| Compound | System | Functional | Average length of the bonds undergoing the stretching vibration [angstrom] |
|---|---|---|---|
| α-cristobalite SiO$_2$(101) with a single-silanol density of 4.9 nm⁻² | band of the symmetric C-H stretch of CH3 bonded to Si (3 modes per cell) at the reacting site before the step O-SiMe3* + SiCl4 → O-SiCl3* + SiMe3Cl (earlier: SiMe3(NMe2) binds at O-H and loses NMe2 as HNMe2), computational cell 1.6 nm² in area | rev-vdW-DF2 | 1.103 |